Relaxed structures from a DFT study of these cases:
- an O vacancy with added S near the interface of amorphous HfO2 on amorphous In2O3
- an O vacancy near the interface of amorphous HfO2 on amorphous In2O3

They can include metastable forms and reference structures, such as a clean host or a free molecule. Learned potentials proposed many of the starting structures, and made any amorphous part.

A periodic cell (Hf40In52O157S, charge +6), relaxed in r2SCAN:
250
Lattice="11 0 0 0 11 0 0 0 26.2338" pbc="T T T"
O 10.904 9.498 0.02
Hf 5.349 5.48 0.154
O 9.52 7.21 0.349
Hf 7.745 8.211 0.299
O 5.806 9.503 0.27
O 1.089 0.853 0.519
O 10.939 4.578 0.528
In 9.806 0.215 0.621
O 3.768 6.539 0.58
O 7.715 0.868 0.74
In 1.715 5.752 0.803
O 2.738 3.733 0.935
O 2.803 9.749 1.085
In 0.801 2.857 1.315
In 5.709 0.383 1.39
In 4.296 8.354 1.467
O 3.791 1.345 1.585
O 8.676 9.411 1.75
O 9.946 1.951 1.864
O 5.557 4.663 1.933
O 6.536 7.494 1.864
In 7.979 2.804 1.977
In 10.702 8.42 1.952
O 1.502 7.409 2.173
In 2.148 0.195 2.433
O 6.125 2.071 2.65
In 4.224 3.125 2.693
O 8.384 4.695 2.835
O 1.154 4.888 2.928
O 0.208 10.276 3.122
O 1.404 2.016 3.248
In 6.691 5.847 3.206
In 7.339 9.09 3.333
O 5.562 10.231 3.271
In 10.212 5.311 3.523
O 4.192 7.621 3.467
O 10.041 7.427 3.738
In 10.35 1.423 3.883
In 2.371 6.547 3.866
O 8.312 1.974 4.089
O 3.583 4.539 4.227
In 6.373 0.971 4.533
O 2.647 10.652 4.521
In 1.673 3.622 4.642
O 7.183 7.415 4.555
O 4.357 2.012 4.672
O 10.52 3.46 4.751
In 4.174 9.193 4.855
O 7.818 10.337 4.949
O 6.476 4.849 5.126
In 0.809 9.666 5.079
O 2.227 8.128 5.43
In 8.361 3.534 5.498
O 1.416 5.602 5.644
In 9.106 7.512 5.615
O 10.652 0.487 5.725
O 9.244 5.468 5.662
In 4.862 3.698 5.84
In 3.19 0.938 6.144
O 6.726 2.377 6.233
O 5.08 10.767 6.243
In 6.169 6.58 6.269
O 1.809 2.581 6.496
O 10.402 8.909 6.523
O 4.657 8.008 6.61
In 8.949 10.514 6.644
In 10.846 4.873 6.922
In 2.642 6.763 7.074
O 7.614 7.885 7.141
O 4.491 5.394 7.222
O 9.678 3.094 7.442
In 0.274 1.538 7.528
O 4.237 2.396 7.542
O 1.849 10.877 7.606
In 5.98 1.222 7.776
In 5.732 9.257 7.917
O 7.401 10.598 8.095
O 1.639 4.994 8.195
O 10.283 6.527 8.159
O 7.41 5.142 8.417
O 10.094 0.018 8.459
In 0.333 9.167 8.565
In 2.857 3.443 8.655
O 1.828 7.686 8.811
In 8.401 7.021 8.886
In 5.502 5.459 9.136
O 4.699 10.817 9.065
In 8.495 3.436 9.222
O 6.008 7.552 9.275
O 1.377 2.112 9.409
O 6.857 2.047 9.467
In 2.624 0.265 9.556
In 0.646 5.972 9.739
O 9.487 8.702 9.775
In 8.575 10.876 9.973
O 4.145 4.332 10.086
O 10.113 4.509 10.101
O 1.334 9.896 10.482
O 9.269 1.898 10.714
In 5.598 0.941 10.79
In 0.195 2.955 11.049
O 6.7 10.072 10.962
O 7.856 6.821 11.108
O 3.595 1.204 11.167
O 7.15 4.428 11.152
O 3.99 7.123 11.293
In 5.853 8.161 11.271
O 1.6 4.68 11.467
O 0.605 7.112 11.53
In 2.308 8.381 11.486
In 9.94 8.361 11.81
In 3.609 5.16 11.977
S 7.783 5.526 12.006
O 9.092 10.284 12.047
O 6.681 1.349 12.485
In 8.24 2.73 12.473
O 0.954 1.692 12.669
In 3.017 2.07 12.946
O 10.154 3.709 12.878
In 0.161 5.511 13.042
O 6.65 5.962 12.963
O 4.409 3.558 13.053
In 10.609 0.115 13.175
In 7.255 10.482 13.201
O 6.153 8.633 13.297
O 3.188 8.929 13.296
O 9.594 7.082 13.447
O 0.297 9.178 13.445
O 9.266 1.554 13.974
O 7.167 3.528 14.235
O 1.474 4.031 14.223
O 4.028 5.909 14.158
In 7.731 7.331 14.33
O 3.717 0.912 14.489
Hf 0.115 2.623 14.655
Hf 4.388 7.974 14.693
In 2.324 10.324 14.65
O 8.709 9.192 14.826
Hf 5.262 4.05 14.852
O 0.723 6.493 14.856
O 0.615 0.517 15.035
O 6.989 0.332 15.154
Hf 10.697 8.254 15.186
Hf 2.376 5.439 15.536
Hf 7.956 2.208 15.591
O 9.659 3.631 15.63
O 6.143 7.669 15.628
O 1.446 8.888 15.847
O 4.097 9.65 15.802
O 3.528 3.721 15.886
Hf 4.936 0.513 16.161
O 5.872 2.472 16.238
O 8.632 6.371 16.183
O 3.325 7.14 16.294
O 9.255 0.909 16.559
O 0.885 2.366 16.591
O 5.847 5.137 16.59
Hf 8.208 10.204 16.586
O 10.194 9.546 16.984
Hf 9.264 4.703 17.251
O 1.716 4.968 17.326
Hf 6.859 6.893 17.294
Hf 0.164 0.629 17.442
O 6.228 10.481 17.386
O 3.603 1.012 17.525
O 8.02 3.127 17.469
Hf 2.53 3.039 17.648
Hf 2.272 8.308 17.634
O 7.994 8.449 17.728
O 0.468 7.367 17.989
Hf 6.233 3.829 18.055
O 1.5 10.192 18.141
O 4.386 3.272 18.538
O 7.621 5.412 18.478
O 10.548 4.408 18.71
O 8.387 10.476 18.804
O 1.555 1.628 18.936
Hf 9.966 8.595 18.923
O 10.15 1.455 19.039
O 5.945 7.61 19.075
O 3.493 9.077 19.143
O 2.878 6.614 19.182
Hf 6.561 9.633 19.166
Hf 1.065 5.758 19.321
Hf 2.987 0.117 19.403
O 2.132 3.913 19.592
O 8.87 7.281 19.926
O 5.078 10.827 19.858
Hf 0.231 2.883 20.109
O 6.005 4.43 20.124
O 10.413 9.914 20.333
Hf 8.948 0.579 20.448
Hf 4.079 3.541 20.519
Hf 7.086 6.32 20.473
O 0.359 7.478 20.525
Hf 3.892 7.629 20.516
O 7.202 1.768 20.574
O 3.626 1.619 20.846
O 0.284 4.9 21.121
O 7.198 10.143 21.079
O 1.939 10.646 21.186
O 9.587 2.452 21.32
O 8.507 5.053 21.253
O 5.438 6.94 21.524
Hf 5.67 0.728 21.605
Hf 7.48 3.428 21.812
O 3.278 4.826 21.817
Hf 0.794 9.083 21.786
O 1.092 2.437 21.934
Hf 9.869 6.51 21.887
O 2.664 7.958 22.005
O 7.824 7.473 22.115
O 5.388 2.788 22.176
O 9.293 0.119 22.411
O 9.977 8.504 22.685
O 4.256 10.827 22.699
Hf 2.501 1.023 22.776
O 6.439 4.9 22.948
Hf 8.053 9.545 22.921
Hf 1.325 4.41 22.956
O 0.597 6.422 23.157
Hf 10.246 1.75 23.291
O 6.775 0.302 23.49
O 8.208 2.785 23.507
Hf 4.438 4.398 23.501
Hf 6.55 6.817 23.583
O 2.99 2.83 23.686
O 6.179 8.818 23.684
O 0.82 0.53 23.76
O 1.141 8.965 23.864
O 10.803 3.631 24.003
O 9.159 6.253 23.977
Hf 2.589 7.271 24.068
O 4.641 6.383 24.153
O 2.555 5.202 24.345
Hf 5.02 10.281 24.556
Hf 10.448 7.847 24.75
O 3.149 0.462 24.813
O 8.573 9.018 24.848
O 3.498 8.909 24.905
O 9.368 1.105 25.012
Hf 7.431 1.758 25.095
In 9.437 4.679 25.345
O 5.009 3.823 25.365
Hf 1.783 10.14 25.533
O 5.486 1.119 25.567
O 6.876 6.553 25.608
O 1.227 7.215 25.609
In 3.558 2.26 25.828
O 7.879 3.527 26.143

A periodic cell (Hf40In52O157S, charge +5, net moment 1 μB), relaxed in r2SCAN:
250
Lattice="11 0 0 0 11 0 0 0 26.2338" pbc="T T T"
O 7.722 3.685 0.052
O 9.535 7.056 0.247
Hf 7.711 8.069 0.236
Hf 5.852 5.23 0.31
O 5.811 9.304 0.293
In 1.95 5.504 0.434
O 4.087 6.171 0.363
O 0.96 0.743 0.532
In 9.718 0.111 0.694
O 7.639 0.888 0.792
O 10.798 4.537 0.804
O 2.634 3.502 0.874
In 4.025 8.117 1.026
O 2.714 9.7 1.032
In 0.708 2.688 1.324
In 5.711 0.161 1.471
O 6.773 6.815 1.515
O 3.768 1.156 1.578
O 8.632 9.296 1.69
O 1.782 7.206 1.792
In 10.866 8.196 1.79
O 9.838 1.849 1.995
In 7.854 2.711 2.097
O 5.478 4.452 2.144
In 2.054 0.085 2.435
In 4.204 2.897 2.655
O 6.04 1.831 2.844
O 1.383 4.765 2.945
In 10.268 5.083 2.957
O 0.313 9.922 3.036
O 8.204 4.594 3.115
O 4.42 7.443 3.124
O 1.245 1.881 3.262
In 6.387 6.008 3.332
O 5.773 10.104 3.355
O 10.195 7.099 3.476
In 7.668 9.118 3.514
In 2.492 6.5 3.581
In 10.262 1.508 4.125
O 8.246 1.995 4.21
In 4.227 9.085 4.516
O 2.754 10.642 4.502
In 1.648 3.533 4.632
O 7.549 7.359 4.554
In 6.483 0.903 4.736
O 3.732 2.642 4.663
O 10.426 3.631 4.712
In 0.893 9.588 5.04
O 2.988 5.146 5.149
O 2.353 7.992 5.113
O 7.949 10.379 5.085
In 8.017 3.825 5.214
O 6.151 5.138 5.174
In 9.563 7.043 5.564
O 10.637 0.247 5.73
O 0.362 5.992 5.909
In 3.103 1.075 6.135
O 6.442 2.689 6.133
In 4.609 4.062 6.106
O 5.212 8.497 6.197
O 5.068 0.289 6.275
O 1.481 2.406 6.386
O 8.671 5.301 6.493
In 6.406 6.827 6.46
O 10.682 8.681 6.519
In 2.273 6.44 6.668
In 8.976 10.011 6.829
In 10.655 4.393 6.994
O 8.133 7.873 7.229
O 4.516 5.928 7.255
In 0.222 1.227 7.601
O 9.65 2.655 7.595
O 4.024 2.701 7.697
O 1.95 10.777 7.651
In 5.906 1.643 7.829
In 5.608 9.724 7.794
O 7.391 10.838 8.029
O 1.546 4.824 8.085
O 2.148 7.472 8.527
In 0.739 9.136 8.53
O 10.094 10.648 8.611
In 8.594 6.861 8.993
O 5.789 8.035 8.987
O 4.711 0.197 9.116
O 9.864 5.124 9.072
In 4.111 6.825 9.104
In 8.635 3.417 9.249
In 2.77 3.523 9.228
O 6.941 5.229 9.282
O 1.306 1.926 9.408
O 6.976 2.113 9.544
O 10.497 7.765 9.533
In 2.703 0.334 9.681
In 0.777 5.993 9.71
In 8.452 0.146 9.94
O 3.921 5.005 10.097
O 1.611 9.779 10.463
O 9.367 2.014 10.727
S 6.544 4.768 10.713
O 8.107 7.736 10.8
In 5.568 1.202 10.92
O 1.435 4.35 10.99
O 6.663 10.368 10.992
O 3.58 1.808 11.122
O 3.988 7.615 11.136
In 6.106 8.32 11.059
In 0.309 2.64 11.165
O 7.987 4.491 11.263
O 6.106 5.986 11.526
In 9.967 8.242 11.602
O 0.862 6.914 11.673
O 9.209 10.291 11.828
In 2.249 8.502 11.998
In 3.945 5.619 12.074
O 6.764 1.487 12.567
In 8.312 2.868 12.596
O 1.06 1.525 12.814
O 10.275 3.685 12.856
In 3.082 2.448 13.109
In 0.203 5.495 13.065
In 7.337 10.504 13.129
O 4.525 3.934 13.183
O 6.241 8.599 13.18
O 0.362 9.062 13.219
In 10.543 10.971 13.268
O 9.572 6.989 13.351
O 3.471 9.352 13.419
O 3.226 6.589 13.776
O 9.329 1.554 13.994
O 1.623 3.99 14.085
In 7.648 7.215 14.088
O 7.333 3.596 14.375
O 5.829 6.198 14.489
O 3.781 1.139 14.586
Hf 0.18 2.597 14.62
O 8.803 9.288 14.551
Hf 4.56 8.083 14.668
In 2.393 10.546 14.755
Hf 5.505 4.221 14.963
Hf 10.642 8.159 15.048
O 6.988 0.308 15.13
O 0.54 0.477 15.135
O 0.505 6.287 15.051
Hf 2.408 5.539 15.48
O 1.456 8.813 15.546
Hf 8.031 2.134 15.682
O 9.769 3.584 15.654
O 6.405 8.399 15.766
O 3.615 3.921 15.851
O 3.993 9.719 16.003
O 8.523 6.391 16.06
Hf 5.021 0.577 16.213
O 3.552 7.125 16.279
O 5.999 2.483 16.355
O 1.04 2.43 16.516
Hf 8.165 9.981 16.461
O 9.235 0.739 16.578
O 10.1 9.179 16.794
O 5.802 5.13 16.852
Hf 6.761 6.941 17.082
Hf 9.324 4.788 17.192
O 1.846 5.071 17.348
Hf 2.355 8.487 17.326
Hf 0.186 0.796 17.409
O 8.164 3.174 17.498
O 6.341 10.632 17.482
O 3.711 1.101 17.601
Hf 2.636 3.147 17.647
O 1.501 10.347 17.841
O 7.987 8.364 17.851
O 0.729 7.466 18.012
Hf 6.37 3.812 18.18
O 7.703 5.505 18.436
O 4.457 3.355 18.563
O 10.624 4.494 18.656
O 8.569 10.379 18.8
O 1.547 1.68 18.898
Hf 10.024 8.591 18.861
O 10.126 1.555 19.039
O 5.903 7.671 19.002
O 3.265 9.076 19.044
Hf 6.678 9.618 19.144
Hf 2.976 0.137 19.347
Hf 1.224 5.816 19.302
O 3.137 6.346 19.492
O 2.161 3.891 19.602
O 9.025 7.254 19.945
O 5.018 10.57 19.96
Hf 0.235 2.948 20.104
O 6.116 4.407 20.189
Hf 7.193 6.333 20.338
O 10.532 9.925 20.274
Hf 9.002 0.57 20.444
Hf 4.013 7.75 20.416
Hf 4.113 3.577 20.537
O 0.456 7.457 20.501
O 7.218 1.758 20.561
O 3.71 1.616 20.763
O 0.287 4.872 21.118
O 7.276 10.176 21.063
O 1.954 10.707 21.16
O 8.504 5.052 21.265
O 9.594 2.457 21.378
O 5.518 6.884 21.38
Hf 5.678 0.696 21.574
Hf 0.86 9.07 21.709
Hf 7.476 3.435 21.846
Hf 9.944 6.48 21.825
O 3.212 4.664 21.94
O 2.773 8.077 21.941
O 1.094 2.439 21.957
O 7.855 7.471 22.091
O 5.396 2.759 22.187
O 9.342 0.101 22.42
O 10.037 8.478 22.628
O 4.265 10.858 22.725
Hf 2.48 1.012 22.775
Hf 8.106 9.505 22.902
Hf 1.338 4.367 22.977
O 6.421 4.838 23.033
O 0.789 6.426 23.012
Hf 10.22 1.763 23.348
Hf 6.366 6.847 23.371
O 6.791 0.337 23.516
O 8.212 2.821 23.594
Hf 4.45 4.338 23.579
O 6.169 8.865 23.594
O 0.811 0.558 23.813
O 3.014 2.756 23.752
O 4.462 6.411 23.768
O 1.176 8.982 23.809
O 9.416 6.171 23.905
Hf 2.574 7.242 23.913
O 10.845 3.605 24.146
O 2.51 5.13 24.482
Hf 5.003 10.238 24.539
Hf 10.47 7.819 24.676
O 3.132 0.375 24.81
O 8.586 8.947 24.807
O 3.504 8.801 24.971
O 9.305 1.096 25.086
Hf 7.375 1.736 25.105
O 6.899 6.518 25.305
O 5.098 3.71 25.406
In 9.411 4.739 25.418
O 1.218 7.139 25.517
Hf 1.71 10.122 25.491
O 5.478 0.974 25.634
In 3.607 2.151 25.812
O 10.855 9.413 26.213

A periodic cell (Hf40In52O157S, charge +6), relaxed in r2SCAN:
250
Lattice="11 0 0 0 11 0 0 0 26.2338" pbc="T T T"
O 7.724 3.695 0.069
Hf 7.717 8.071 0.241
Hf 5.86 5.229 0.317
O 9.541 7.065 0.261
O 5.815 9.307 0.308
In 1.955 5.506 0.426
O 4.091 6.169 0.377
O 0.965 0.745 0.543
In 9.721 0.115 0.694
O 7.644 0.89 0.799
O 10.798 4.534 0.812
O 2.641 3.505 0.887
In 4.037 8.119 1.02
O 2.716 9.692 1.046
In 0.714 2.689 1.331
In 5.713 0.163 1.475
O 6.778 6.819 1.529
O 3.768 1.153 1.589
O 8.633 9.298 1.703
O 1.768 7.193 1.801
In 10.863 8.195 1.795
O 9.844 1.849 2.007
In 7.859 2.707 2.099
O 5.478 4.45 2.155
In 2.053 0.082 2.439
In 4.21 2.892 2.658
O 6.046 1.829 2.854
O 1.378 4.754 2.959
In 10.272 5.08 2.956
O 8.21 4.586 3.128
O 4.417 7.441 3.13
O 0.318 9.914 3.05
O 1.248 1.874 3.272
In 6.391 5.999 3.337
O 5.77 10.105 3.366
O 10.186 7.094 3.483
In 7.659 9.108 3.512
In 2.492 6.493 3.581
In 10.266 1.501 4.131
O 8.25 1.985 4.221
In 4.224 9.076 4.515
O 2.755 10.634 4.514
In 1.651 3.522 4.639
O 7.545 7.355 4.562
In 6.487 0.895 4.737
O 3.737 2.637 4.669
O 10.429 3.622 4.727
In 0.895 9.577 5.048
O 2.353 7.982 5.12
O 7.948 10.365 5.087
In 8.017 3.816 5.216
O 2.989 5.139 5.15
O 6.152 5.134 5.183
In 9.558 7.031 5.563
O 10.636 0.236 5.735
O 0.36 5.989 5.912
In 3.108 1.066 6.134
O 6.441 2.683 6.137
In 4.609 4.058 6.111
O 5.21 8.496 6.198
O 5.07 0.286 6.278
O 1.486 2.381 6.385
O 8.673 5.291 6.494
In 6.398 6.824 6.465
O 10.677 8.67 6.518
In 2.272 6.428 6.67
In 8.978 10.002 6.828
In 10.657 4.383 6.988
O 8.13 7.862 7.227
O 4.515 5.923 7.259
In 0.228 1.207 7.605
O 9.66 2.638 7.591
O 4.021 2.697 7.701
O 1.95 10.748 7.651
In 5.899 1.637 7.83
In 5.612 9.719 7.794
O 7.395 10.83 8.026
O 1.55 4.807 8.072
O 2.147 7.453 8.527
In 0.74 9.115 8.537
O 10.095 10.629 8.61
In 8.607 6.84 8.979
O 5.773 8.032 8.982
O 4.705 0.187 9.108
O 9.87 5.104 9.06
In 4.106 6.812 9.116
In 8.638 3.399 9.236
In 2.762 3.511 9.241
O 6.953 5.211 9.228
O 1.309 1.888 9.405
O 6.968 2.107 9.537
O 10.503 7.743 9.528
In 2.701 0.301 9.691
In 0.777 5.965 9.71
In 8.454 0.124 9.941
O 3.917 4.998 10.108
O 1.625 9.735 10.465
O 9.362 1.992 10.709
S 6.54 4.756 10.66
O 8.11 7.742 10.765
In 5.566 1.191 10.917
O 1.44 4.298 10.936
O 6.667 10.366 10.975
O 3.576 1.776 11.113
O 3.991 7.608 11.144
In 6.112 8.319 11.052
In 0.299 2.615 11.159
O 7.98 4.465 11.217
O 6.121 5.983 11.462
In 9.955 8.226 11.606
O 0.826 6.873 11.675
O 9.21 10.281 11.826
In 2.232 8.45 12.027
In 3.992 5.626 12.096
O 6.762 1.478 12.559
In 8.306 2.864 12.581
O 1.05 1.511 12.811
O 10.266 3.679 12.828
In 3.058 2.433 13.096
In 0.151 5.498 13.102
In 7.337 10.5 13.135
O 4.508 3.899 13.152
O 6.255 8.609 13.165
O 0.349 9.033 13.217
In 10.519 10.941 13.302
O 9.531 6.996 13.363
O 3.463 9.354 13.409
O 3.149 6.607 13.741
O 9.323 1.556 13.984
O 1.6 3.99 14.077
In 7.606 7.187 14.11
O 7.326 3.606 14.348
O 5.744 6.17 14.331
O 3.774 1.14 14.58
Hf 0.172 2.589 14.617
Hf 4.534 8.065 14.649
O 8.824 9.335 14.565
In 2.392 10.543 14.756
Hf 5.487 4.217 14.933
O 6.991 0.321 15.13
O 0.54 0.474 15.133
O 0.47 6.282 15.074
Hf 10.622 8.162 15.074
Hf 2.385 5.54 15.474
O 1.445 8.811 15.544
O 9.764 3.603 15.633
Hf 8.024 2.161 15.669
O 6.381 8.321 15.734
O 3.609 3.934 15.834
O 3.993 9.717 15.997
O 8.537 6.421 16.068
Hf 5.019 0.58 16.207
O 5.995 2.497 16.343
O 3.535 7.121 16.256
O 1.032 2.432 16.511
Hf 8.187 10.03 16.474
O 9.24 0.778 16.577
O 5.842 5.166 16.788
O 10.119 9.226 16.814
Hf 6.779 6.974 17.141
Hf 9.333 4.803 17.183
O 1.84 5.074 17.344
Hf 2.361 8.497 17.325
Hf 0.19 0.8 17.418
O 8.16 3.197 17.483
O 6.337 10.619 17.467
O 3.722 1.119 17.6
Hf 2.632 3.152 17.644
O 8.007 8.401 17.849
O 1.523 10.358 17.836
O 0.73 7.479 18.012
Hf 6.365 3.846 18.151
O 7.708 5.52 18.442
O 4.454 3.398 18.545
O 10.623 4.506 18.655
O 8.564 10.416 18.804
O 1.552 1.688 18.894
Hf 10.036 8.604 18.873
O 10.132 1.567 19.045
O 5.918 7.689 19.014
O 3.282 9.084 19.041
Hf 6.686 9.64 19.154
Hf 2.987 0.147 19.346
Hf 1.225 5.826 19.301
O 3.14 6.355 19.49
O 2.162 3.9 19.599
O 9.017 7.275 19.952
O 5.028 10.595 19.956
Hf 0.239 2.96 20.107
O 6.123 4.415 20.178
O 10.537 9.941 20.278
Hf 7.198 6.338 20.36
Hf 4.011 7.758 20.421
Hf 9.007 0.587 20.454
Hf 4.119 3.595 20.529
O 0.454 7.473 20.5
O 7.226 1.766 20.576
O 3.72 1.633 20.757
O 0.294 4.885 21.119
O 7.278 10.185 21.074
O 1.963 10.717 21.16
O 8.515 5.06 21.27
O 9.601 2.469 21.387
O 5.52 6.9 21.387
Hf 5.679 0.714 21.576
Hf 0.864 9.085 21.714
Hf 9.949 6.492 21.831
Hf 7.484 3.444 21.852
O 3.218 4.67 21.941
O 2.772 8.086 21.944
O 1.1 2.448 21.96
O 7.86 7.473 22.106
O 5.401 2.774 22.189
O 9.346 0.111 22.431
O 10.041 8.487 22.635
O 4.269 10.871 22.73
Hf 2.483 1.021 22.778
Hf 8.111 9.514 22.909
Hf 1.343 4.376 22.977
O 6.426 4.853 23.03
O 0.793 6.435 23.015
Hf 10.227 1.77 23.354
Hf 6.363 6.859 23.381
O 6.794 0.351 23.529
O 8.216 2.839 23.607
Hf 4.457 4.343 23.577
O 6.176 8.876 23.606
O 0.817 0.564 23.816
O 3.021 2.762 23.757
O 4.462 6.416 23.774
O 1.18 8.989 23.816
O 9.425 6.178 23.917
Hf 2.576 7.249 23.915
O 10.854 3.612 24.153
O 2.512 5.136 24.487
Hf 5.006 10.251 24.541
Hf 10.474 7.826 24.683
O 3.135 0.381 24.82
O 8.591 8.956 24.819
O 3.511 8.808 24.979
O 9.311 1.11 25.095
Hf 7.378 1.74 25.106
O 6.898 6.524 25.316
O 5.103 3.716 25.408
In 9.415 4.732 25.415
O 1.225 7.15 25.524
Hf 1.717 10.122 25.497
O 5.479 0.982 25.648
In 3.611 2.159 25.814
O 10.86 9.42 26.225

A periodic cell (Hf40In52O157S, charge +6), relaxed in HSE06:
250
Lattice="11 0 0 0 11 0 0 0 26.2338" pbc="T T T"
O 10.866 9.489 0.044
Hf 5.577 5.443 0.303
Hf 7.71 8.113 0.284
O 5.743 9.421 0.347
O 10.969 4.502 0.441
O 9.51 7.186 0.352
O 3.865 6.371 0.464
In 9.81 0.217 0.638
O 1.027 0.853 0.556
In 1.777 5.615 0.551
O 7.71 0.822 0.756
O 2.718 3.642 0.976
O 2.668 9.72 1.088
In 4.083 8.259 1.236
In 5.692 0.308 1.439
In 0.757 2.86 1.417
O 3.771 1.273 1.626
O 6.55 7.016 1.581
O 8.601 9.3 1.771
O 9.914 1.902 1.947
In 10.74 8.309 1.911
In 7.942 2.721 2.021
O 5.593 4.506 2.044
O 1.51 7.19 2.024
In 2.079 0.173 2.433
O 6.106 1.963 2.699
In 4.203 3.058 2.727
O 1.062 4.697 2.92
O 8.376 4.534 3.072
O 0.224 10.137 3.12
In 6.725 5.8 3.232
O 1.339 1.932 3.32
O 4.156 7.603 3.253
In 7.452 9.234 3.44
O 5.606 10.222 3.368
In 10.234 5.272 3.616
In 2.375 6.428 3.733
O 10.131 7.372 3.757
In 10.306 1.411 3.98
O 8.267 1.892 4.131
O 3.492 4.573 4.222
O 7.274 7.456 4.429
In 6.312 1.004 4.642
In 4.119 9.148 4.631
O 2.652 10.639 4.574
O 4.291 2.113 4.702
In 1.631 3.561 4.673
O 10.467 3.397 4.878
In 0.817 9.611 5.068
O 7.793 10.38 5.09
O 6.369 5.012 5.165
O 2.24 8.016 5.283
In 8.265 3.587 5.353
O 1.229 5.553 5.574
In 9.186 7.468 5.635
O 9.182 5.439 5.672
O 10.656 0.424 5.77
In 4.788 3.833 5.853
In 6.133 6.817 6.149
In 3.196 0.968 6.191
O 6.669 2.563 6.217
O 5.143 0.079 6.361
O 4.796 8.336 6.416
O 1.774 2.523 6.497
O 10.453 8.882 6.539
In 8.968 10.463 6.734
In 10.749 4.752 6.935
In 2.421 6.689 6.957
O 4.402 5.68 7.119
O 7.679 7.915 7.077
In 0.261 1.524 7.573
O 4.221 2.618 7.559
O 9.666 3.037 7.587
O 1.875 10.91 7.7
In 5.992 1.467 7.834
In 5.681 9.518 7.869
O 10.162 6.409 8.134
O 1.575 4.962 8.158
O 7.413 10.752 8.152
O 10.116 10.969 8.527
In 0.423 9.261 8.587
O 7.294 5.266 8.741
O 1.709 7.654 8.656
In 2.823 3.49 8.766
In 8.341 7.078 8.868
In 5.306 5.786 9.042
O 4.69 0.005 9.128
O 5.924 7.811 9.195
In 8.496 3.545 9.33
O 1.378 2.128 9.449
O 6.803 2.249 9.543
In 2.645 0.34 9.665
In 0.59 6.007 9.676
O 9.403 8.638 9.821
O 4.09 4.545 10.039
In 8.567 10.922 10.024
O 10.178 4.502 10.162
O 1.383 9.905 10.486
O 9.261 1.907 10.758
In 5.586 1.126 10.861
O 6.657 10.227 10.993
In 0.207 2.937 11.089
O 3.587 1.389 11.242
In 5.679 8.412 11.204
O 3.886 7.305 11.255
O 7.391 6.885 11.422
O 7.623 4.488 11.528
O 1.614 4.686 11.493
O 0.576 7.118 11.476
In 2.175 8.464 11.713
S 6.669 5.589 11.827
In 9.872 8.322 11.82
In 3.585 5.287 11.957
O 9.078 10.27 12.068
O 6.712 1.411 12.539
In 8.316 2.744 12.568
O 0.958 1.648 12.686
O 10.212 3.698 12.942
In 0.166 5.503 12.975
In 2.994 2.236 13.057
O 4.454 3.687 13.057
In 10.622 0.074 13.187
In 7.228 10.517 13.194
O 6.537 5.728 13.349
O 6.117 8.669 13.272
O 3.223 9.107 13.347
O 9.564 6.999 13.384
O 0.291 9.114 13.373
O 9.316 1.518 14.02
O 3.805 6.105 14.007
O 1.593 3.914 14.205
In 7.723 7.311 14.238
O 7.245 3.443 14.318
O 3.746 1.01 14.55
Hf 0.146 2.594 14.664
Hf 4.386 8.018 14.685
Hf 5.382 4.027 14.844
O 0.698 6.419 14.812
O 8.746 9.13 14.813
In 2.373 10.419 14.754
O 0.61 0.479 15.048
O 7.027 0.296 15.172
Hf 10.706 8.2 15.162
Hf 2.403 5.433 15.489
O 6.164 7.683 15.584
Hf 8.009 2.159 15.663
O 9.704 3.582 15.679
O 1.467 8.844 15.773
O 3.615 3.796 15.892
O 4.097 9.678 15.861
Hf 4.979 0.524 16.198
O 8.659 6.37 16.173
O 5.914 2.463 16.275
O 3.371 7.123 16.292
O 9.288 0.86 16.605
O 0.955 2.332 16.583
O 5.914 5.131 16.553
Hf 8.254 10.148 16.577
O 10.221 9.487 16.966
Hf 9.281 4.707 17.247
Hf 6.881 6.897 17.241
O 1.732 4.969 17.301
O 6.29 10.508 17.419
Hf 0.192 0.641 17.468
O 8.047 3.127 17.511
O 3.66 1.033 17.564
Hf 2.568 3.07 17.645
Hf 2.285 8.305 17.581
O 8.014 8.436 17.734
O 0.49 7.359 17.964
Hf 6.255 3.838 18.055
O 1.53 10.211 18.085
O 7.627 5.427 18.464
O 4.409 3.305 18.553
O 10.568 4.411 18.698
O 8.454 10.432 18.824
O 1.58 1.644 18.935
Hf 9.989 8.585 18.923
O 5.963 7.621 19.026
O 10.173 1.455 19.065
O 3.489 9.099 19.065
O 2.888 6.637 19.167
Hf 6.612 9.619 19.171
Hf 1.084 5.755 19.297
Hf 3.003 0.123 19.396
O 2.156 3.925 19.584
O 8.879 7.285 19.935
O 5.085 10.736 19.921
Hf 0.248 2.887 20.117
O 6.044 4.407 20.131
O 10.455 9.914 20.326
Hf 7.125 6.309 20.436
Hf 3.907 7.69 20.445
Hf 8.973 0.566 20.472
Hf 4.109 3.536 20.541
O 0.353 7.474 20.486
O 7.221 1.756 20.625
O 3.674 1.608 20.834
O 0.281 4.879 21.103
O 7.24 10.145 21.092
O 1.952 10.664 21.188
O 9.617 2.423 21.349
O 8.505 5.045 21.272
O 5.45 6.951 21.419
Hf 5.692 0.711 21.623
Hf 0.802 9.079 21.758
O 1.133 2.434 21.927
Hf 7.456 3.439 21.853
O 3.258 4.758 21.86
Hf 9.898 6.49 21.889
O 2.689 8.034 21.935
O 7.821 7.443 22.144
O 5.391 2.777 22.194
O 9.318 0.09 22.433
O 9.985 8.474 22.674
O 4.26 10.86 22.745
Hf 2.51 1.033 22.783
Hf 1.351 4.399 22.939
Hf 8.07 9.523 22.936
O 6.389 4.902 22.956
O 0.748 6.448 23.02
Hf 10.249 1.743 23.307
Hf 6.348 6.881 23.449
O 6.784 0.33 23.523
O 8.209 2.818 23.559
Hf 4.419 4.386 23.565
O 3.006 2.815 23.728
O 6.152 8.884 23.657
O 0.838 0.556 23.794
O 1.12 8.996 23.842
O 4.464 6.444 23.892
O 10.817 3.611 23.961
O 9.394 6.194 23.975
Hf 2.534 7.272 23.985
O 2.492 5.177 24.429
Hf 4.986 10.293 24.582
Hf 10.431 7.852 24.751
O 8.559 8.978 24.849
O 3.145 0.468 24.857
O 3.459 8.905 24.944
O 9.362 1.118 25.038
Hf 7.425 1.741 25.118
In 9.444 4.599 25.303
O 5.037 3.854 25.417
O 6.869 6.548 25.379
Hf 1.724 10.172 25.509
O 5.487 1.087 25.629
O 1.207 7.219 25.563
In 3.584 2.254 25.868
O 7.861 3.54 26.213
